Simulation summary

When an O vacancy near the interface of amorphous HfO2 on amorphous InGa3Zn2O8 (1.4 Å into the amorphous InGa3Zn2O8 from interface 1, at a site bonded to 2 Ga + 1 Hf) is calculated with hybrid DFT (HSE06) (remark: one site in one model; this method missed its lab check), the Fermi-contact term A_iso for Ga-69, atom of highest spin density, q = +1 is 1531.1 MHz.

We ran hybrid DFT (HSE06) on an N vacancy near the Si₃N₄/GaN interface, polar faces of GaN (6.0 Å into GaN from interface 2, N-polarity (0001̄) face of GaN touching Si₃N₄, 4 bonds to Ga) (remark: one site in one model; this method missed its lab check) and found that its Fermi-contact term A_iso for Ga-69, atom of highest spin density, q = 0 is 843.1 MHz.